DFT results

Compound, Symmetry, System, Functional, Remark, Result
Ba2 Nb2 O8 Pb1, R-3m, -, MACE-MPA-0 (machine-learned potential), -, single-crystal elastic constant C11 82.92 GPa; single-crystal elastic constant C12 35.91 GPa; single-crystal elastic constant C13 58.54 GPa; single-crystal elastic constant C33 164.3 GPa; single-crystal elastic constant C44 -9.42 GPa; max. Γ phonon freq. (computed cell) 845.6 cm⁻¹
Ag4 Ba1 Mg2 Zn1, R-3m, "point defect v_Ag^{0} (4-fold site), 32-atom cell", GGA-PBEsol, -, mean density of states in a window of roughly ±0.4 eV centred on EF 0.438 states/eV per atom
sodalite-type C4A3, -, "point defect In_Ca, 1 in 8", r²SCAN, -, ΔE_sub 4.6 eV
VSn3S6Se2, P2/m, "Ga substituting for Sn (site 2 of 3), 1 in 6", r2SCAN+D3(BJ), -, mean density of states in a window of roughly ±0.4 eV centred on EF 0.311 states/eV per atom; spin polarization near the Fermi level 50.53 %; net spin magnetic moment per cell 1.248 μ_B; max. atomic spin moment ms 1.032 μ_B
TaRuB, Pmma, "neutral Ru vacancy (3-fold site), 36-atom cell", SOGGA11, -, mean density of states in a window of roughly ±0.4 eV centred on EF 0.452 states/eV per atom
Cd1 Pb3 S4 (100) surface, Imm2, 4.1 Å film, r2SCAN+rVV10, -, VBM depth below vacuum 5.2 eV
Cr1 Mg2 Mn3 S8, R-3m, "point defect v_S^{0} (next to 1 Cr, 1 Mg and 2 Mn), 28-atom cell", r²SCAN, -, mean density of states in a window of roughly ±0.4 eV centred on EF 0.340 states/eV per atom; spin polarization near the Fermi level 81.16 %; net spin magnetic moment per cell 30 μ_B; max. atomic spin moment ms 3.964 μ_B
Ti3Ru2, P4/mmm, "(110) surface, 4.3 Å film", HSE12, -, calculated energy gap 0.0 eV
ordered MoS0.5SeTe0.5, P3m1, "point defect v_Mo^{0} (next to 3 S and 3 Se), 24-atom cell", B3LYP, "doubtful: the moment doesn't fit the electron count, so bands are partly filled on this k-mesh", calculated E_gap (HOMO-LUMO) 0.000 eV; net spin magnetic moment per cell 1.5 μ_B; max. atomic spin moment ms 0.341 μ_B
Ba3FeO4, R-3c, "Al substituting for Fe, 1 in 4", GGA-PBEsol, -, max. atomic spin moment ms 2.897 μ_B
Ba1 Ca3 Pd1, I4mm, "point defect Co_Pd, 1 in 5", PET-OMat-S (machine-learned potential), -, ΔE_sub 2.1 eV
ordered SnS0.2Te0.8, C2/m, -, GGA-PBEsol, -, calculated E_gap (HOMO-LUMO) 0.000 eV
Al2 Ni1 Pd3 Zr2 (11-20) surface, P3m1, 8.4 Å film, GGA-PBEsol, -, work function φ 4.4 eV
NaHgF3, R3c, -, r2SCAN+D3(BJ)-ATM, -, volume 14 Å3/atom
Ru7Co3, P-6m2, "Ga substituting for Co (site 2 of 2), 16.7% Ga", LDA, -, mean density of states in a window of roughly ±0.4 eV centred on EF 1.044 states/eV per atom; spin polarization near the Fermi level -3.64 %; net spin magnetic moment per cell 5.077 μ_B; max. atomic spin moment ms 1.071 μ_B
Ge2 O7 Sr1 Zr1, C2, -, DD-RSH-CAM, -, calculated max. energy gap near EF 7.766 eV; calculated E_gap (HOMO-LUMO) 7.766 eV
K2 Na2 O4 Th1, C2/m, "point defect Ca_K, 1 in 6", HSE, -, ΔE_sub -1.1 eV
Au2 Rh1 Sc3, P4/mmm, "point defect v_Rh^{0}, 24-atom cell, from the pure elements", PET-MAD-S 1.6 (machine-learned potential), -, formation energy E_f 2.8 eV
Pb2CoWO6 (lead cobalt tungstate), C2/m, "vanadium atom occupying a tungsten lattice site, 1 in 4", r2SCAN+rVV10, not the ground state, net spin magnetic moment per cell 13 μ_B; max. atomic spin moment ms 2.793 μ_B
Hf2S3Se, P3m1, "neutral H interstitial, 24-atom cell", r2SCAN+D3(BJ), -, largest displacement magnitude among host-lattice atoms 0.108 Å
Mo3 V3 W2, Immm, -, vdW-DF3-opt2, -, mean density of states in a window of roughly ±0.2 eV centred on EF 0.547 states/eV per atom
α-tungstia, P4/ncc, "point defect Ir_W, 1 in 8", r²SCAN, "doubtful: the moment doesn't fit the electron count, so bands are partly filled on this k-mesh", net spin magnetic moment per cell 2.778 μ_B; max. atomic spin moment ms 0.942 μ_B
Cu1 Fe1 Hf2 (110) surface, P4/mmm, 4.4 Å film, GGA-PBEsol, -, mean density of states in a window of roughly ±0.2 eV centred on EF 0.978 states/eV per atom; max. atomic spin moment ms 0.000 μ_B
Y2TaPd9, P4/mmm, "neutral Ta-on-Pd antisite (site 4 of 4), 24-atom cell", r²SCAN, -, mean density of states in a window of roughly ±0.4 eV centred on EF 0.422 states/eV per atom